1. a-InGaZnO4 at a low density of 4.75 g/cm³, O atom (bonded to 2 Ga and 1 Zn; 3.16 Å from the defect) at interstitial H (charge +1; as a hydroxyl; nearest metals Ga at 2.4 Å, Ga at 2.6 Å, Zn at 2.7 Å, Zn at 2.9 Å and In at 3.2 Å): LAK on r²SCAN geometries (remark: such values missed their lab check; a learned potential made the glass) ¹⁷O quadrupole coupling constant (C_Q) 4.84 MHz